Simulation summary

When the (10-11) surface of CaZn2Bi2 (P-3m1) (10.4 Å film) is calculated with r2SCAN, the theoretical band gap Eg is 0.49 eV.